{"formula": "Cu2MgSiSeS3", "sg": "Cm, #8", "case": "N substitutional on Se", "xc": "r2SCAN with HSE06 band edges", "remark": "further charges may be stable", "unpaired-spin count for q = 0": 1, "unpaired-spin count for q = -1": 0.00}
{"formula": "bulk Janus 3R-molybdenum sulfoselenide", "case": "F substitutional on S", "xc": "r2SCAN+rVV10 with HSE06 band edges", "unpaired-spin count for q = +1": 0.00, "unpaired-spin count for q = 0": 1, "unpaired-spin count for q = -1": 0.00}
{"formula": "C14H12Ag2N8S2", "sg": "Aea2, #41", "case": "vacant C site, site 8b at 0.03 0.22 0.34", "xc": "r2SCAN+rVV10 with HSE06 band edges", "unpaired-spin count for q = +1": 1, "unpaired-spin count for q = 0": 2}
{"formula": "Ca2MgAs2", "sg": "Cmc21, #36", "case": "vacant As site, site 4a at 0 0.18 0.75", "xc": "r2SCAN+rVV10 with HSE06 band edges", "unpaired-spin count for q = +2": 1, "unpaired-spin count for q = +1": 0.00, "unpaired-spin count for q = 0": 1, "unpaired-spin count for q = -1": 2}